When the oxygen impurity at a Σ13 (320)/[001] symmetric tilt grain boundary in face-centered cubic copper (interstitial, 1.45 solute atoms per nm²) is calculated with r2SCAN, the closest O-Cu approach is 2.04 Å, the oxygen solute charge by Bader partitioning is -1.14 e and the normal expansion relative to the clean grain boundary is 0.08 Å.